Computed values

[rev-vdW-DF2] dicobalt hexacarbonyl tert-butylacetylene adsorbed on Ir(111), with a quarter layer of O in fcc hollows (2×2), coverage 0.98 per nm², intact (remark: at best metastable, as a reacted form is lower in r2SCAN+rVV10): min. d(C–Ir), adsorbate C to surface Ir = 2.08 Å